* zinc-blende ZnSe (F-43m), Li on Zn's site next to a vacancy of Zn, charge -1: r²SCAN (remark: such values missed their lab check, which had only other elements) initial-state contribution to the Zn 2p XPS binding-energy shift from the pristine crystal, averaged over 2 atoms 4.4 Å from the defect centre -0.52 eV, initial-state contribution to the Zn 2p XPS binding-energy shift from the pristine crystal, averaged over 2 atoms 5.1 Å from the defect centre -0.46 eV, initial-state contribution to the Zn 2p XPS binding-energy shift from the pristine crystal, averaged over 2 atoms 5.2 Å from the defect centre -0.16 eV, initial-state Zn 2p core-level binding energy shift relative to the pristine crystal for an atom 6.3 Å from the defect center 0.35 eV